Simulation summary

compound & space group & case & theory & remark & result \\
\hline
wurtzite aluminum nitride & - & substitutional Zr impurity at the Al site, lowest-energy structure taken separately for each charge & HSE & not checked against measurements & ΔE_form at ε_vol = -1.5% (hydrostatic), q = -1, E_F at VBM 218 meV; ΔE_form at ε_vol = +1.5% (hydrostatic), q = -1, E_F at VBM -213 meV; ΔE_form (-2% biaxial strain, (001) plane, q = -1, E_F at VBM) 772 meV; ΔE_form (+2% biaxial strain, (001) plane, q = -1, E_F at VBM) -765 meV; strain-induced shift in formation energy for the lowest-energy defect orientation, uniaxial stress along [100], -1% strain, q = -1, E_F = E_VBM 138 meV; strain-induced shift in formation energy for the lowest-energy defect orientation, uniaxial stress along [100], +1% strain, q = -1, E_F = E_VBM -142 meV \\
titanium disilicide (TiSi2) & Fddd, No. 70 & substitutional Fe impurity at the Ti site, lattice parameters ordered a < b < c & RPBE + defect scattering theory & not checked against measurements; it's magnetic in only some functionals & orientationally averaged specific residual resistivity (dilute limit) 26.9 μΩ cm per at.% \\